formula  symmetry  system  method  remark  result
KLiCdSe2  P3m1  -  r²SCAN+rVV10  -  calculated band gap 1.59 eV
RbNi3HgS2  R-3m  -  r2SCAN meta-GGA  the magnetic order is undecided  magnetic moment 0.00 μB per atom
LiCuTi2O3  P4/mmm  wavelength: 633, thickness: 10  r2SCAN meta-GGA  -  redness a* -9; yellowness b* -1; chroma C* 9; share of sunlight that a flat surface absorbs 51 %; transmittance of daylight through a film 10 nm thick 40 %; width of the hyperbolic range of photon energy 0.00 eV
Tl3SbS4  I-43m  -  r²SCAN+rVV10  -  formation energy -0.36 eV per atom
PbHgP2Se6  P-1  -  r2SCAN meta-GGA  -  magnetic moment 0.00 μB per atom
Li4Mg4Si3  Immm  -  r2SCAN meta-GGA  -  formation energy -0.24 eV per atom
InPS4  I-4  -  r²SCAN+rVV10  -  hydrostatic piezoelectric coefficient 0.0 pC/N; largest piezoelectric shear coefficient 21.4 pC/N; largest coupling of a shear thickness vibration 2.8 %
KClO2  Cmcm  -  r2SCAN meta-GGA  -  density 2.48 g/cm³; energy above competing phases 362 meV/atom; cohesive energy 2.73 eV/atom